Simulation summary

Within PBEsol ΔSCF on r2SCAN+rVV10 geometries, an O atom (in ClMoO2; bonded to Mo, and to 2 Mo of the surface) of the adsorbed product of the step MoO2Cl2 → MoO2Cl* + Cl* on Mo(110) with half a monolayer of O adsorbed at three-fold hollows in a (2×1) pattern (adsorbed at an areal density of 0.89/nm²) (remark: not checked against measurements; the product may have lower forms) is found to have an O 1s BE shift (after adding the work function of the surface without adsorbates, reference: O attached to Mo in MoO2Cl2 vapor) of -2.61 eV.
Within r²SCAN, Nb-decorated (21-31) twin boundary in hcp Ru (areal solute density 1/0.93 nm⁻²) (remark: only its sign was checked against measurements; the host has moments that may be an artifact) is found to have a free-surface minus interface segregation energy per solute atom (Rice-Wang, negative = embrittling), with the most stable site on either fracture surface of -0.04 eV and a ΔW_sep per unit area with the solute on its preferred fracture surface, at the most stable site of -0.01 J/m2.
Within harmonic transition-state theory on r2SCAN+rVV10//rev-vdW-DF2, the reaction Al(N(CH3)2)2I* → Al(N(CH3)2)I* + N(CH3)2* on Al/Cu-terminated θ-CuAl2(101) (remark: the same calculation in rev-vdW-DF2 missed its lab check on barriers) is found to have a 200 °C forward rate constant, log10(k/s⁻¹) of 7.5, a 300 °C forward rate constant, log10(k/s⁻¹) of 8.7, a 400 °C forward rate constant, log10(k/s⁻¹) of 9.5, a log10 of the backward rate constant in site⁻¹ s⁻¹ at 300 °C and unit coverages of 7.9 and a log10 of the probability of reaction per surface impingement from the gas at 300 °C of 0.0.
A Ga atom (bonded to 4 O at 1.80 to 1.90 Å) (the higher in coupling of 2 such) in amorphous Ga-Zn oxide (Ga:Zn = 5:1) (defect-free, quenched sample 3) was studied in r²SCAN (remark: such values missed their lab check; a learned potential made the glass), where its gallium-71 quadrupolar coupling C_Q equals 17.7 MHz and its asymmetry parameter η of the electric field gradient tensor equals 0.61.
A cobalt dopant on a dysprosium site in cubic dysprosium oxide (substitutional site 8a, coordination number 6 with O ligands, mean bond length at the site 2.28 Å) was studied in DD-RSH-CAM (remark: a further charge may be stable; this method missed its lab check), where its highest stable charge state equals 2 e and its lower end of the stable charge-state range equals -1 e.
N incorporated on the O sublattice (NO) in zircon (ZrSiO4) (charge +2, spin 1/2, about C1 symmetry, nucleus: Si with 3 O at 1.59 to 1.60 Å and 1 N at 1.83 Å, 1.83 Å from the atom with the most spin) was studied in PBEsol on HSE06 geometries (remark: a lower, rearranged state exists; the isotropic part lacks core polarization), where its ²⁹Si isotropic hyperfine coupling constant equals 19.4 MHz and its b(²⁹Si) (A∥ = a + 2b) equals 0.14 MHz.
A Zn atom (bonded to 6 O; 3.52 Å from the defect) at an O vacancy holding one H (charge +1; as H on metal; the missing O was bonded to 2 In and 2 Zn; nearest metals Zn at 1.7 Å, Zn at 1.8 Å, In at 2.5 Å, In at 2.7 Å and Zn at 3.6 Å) in amorphous multicomponent oxide with In, Ga and Zn cations in a mole ratio of 3:1:1 was studied in r²SCAN (remark: not checked against measurements; a learned potential made the glass; without the cell's charged background, about 0.2 eV higher per unit of positive charge; with the core hole its sign may differ), where its initial-state ΔBE(Zn 1s) vs. the Zn mean in the defect-free film equals -0.14 eV and its initial-state Zn 1s core-level binding energy shift relative to the same atom in the defect-free structure equals -0.02 eV.
the sulfur-vacancy–hydrogen complex near the interface of amorphous-HfO2-capped monolayer MoS2 (1.5 Å inside the MoS2 monolayer, measured from interface 1) was studied in r2SCAN+rVV10 (remark: one site in one model; the passivant doesn't stay bonded at the defect; a broken-symmetry spin state; its depth differs with its charge; not checked against measurements), where its H binding energy at fixed charge state q = 0 (free-atom reference, positive = bound) equals 3.34 eV.
Within HISS, the Cl_O defect in a-In-Ga-Zn-O with a cation ratio of In:Ga:Zn = 10:1:1 (O site with bonds to Ga (1.86, 1.87 Å) and Zn (1.97 Å) before defect formation, εF at the CBM, μ = ½E(Cl2) and ½E(O2)) (remark: a learned potential made the glass; not checked against measurements; one site in one model) is found to have a charged-state formation energy (q = +1) of 0.72 eV.
F_1 on clean NiAl(110) was studied in transition-state theory on r2SCAN+rVV10 (remark: this method missed its lab check on barriers; only a scale, as the barrier is under 3 kT), where its hopping rate per path in the easiest direction at 100 °C equals 1.5e+11 s⁻¹, its hopping rate per path in the easiest direction at 250 °C equals 3.3e+11 s⁻¹ and its hopping rate per path in the easiest direction at 400 °C equals 5.2e+11 s⁻¹.
B on Ga's site next to Mn on Ga's site in wurtzite GaN (P63mc) (charge +2, Cs symmetry, atom: the defect's B, with 3 N as neighbours) was studied in r²SCAN, where its Einstein wavenumber ν̃_E in the stiffest direction with the remaining atoms held fixed equals 806 cm-1, its ν̃_E (intermediate-stiffness axis, all other atoms fixed) equals 797 cm-1 and its Einstein-oscillator wavenumber ν̃_E for one atom vibrating along its axis of smallest force constant in an otherwise rigid lattice equals 613 cm-1.
F incorporated on the O sublattice next to Y incorporated on the Al sublattice (FO–YAl) in corundum (aluminum oxide) (charge +1, atom: Y with 8 O at 2.03 to 3.06 Å and 1 F at 2.39 Å, part of the defect) was studied in r2SCAN ΔSCF (remark: such values missed their lab check, which had only other elements), where its Y 3d XPS chemical shift vs. Y on the Al site (q = 0) equals 0.72 eV, its Y 3d initial-state CLS vs. Y_Al (q = 0) equals 0.73 eV and its final-state component of the Y 3d CLS (vs. Y_Al with q = 0) equals -0.01 eV.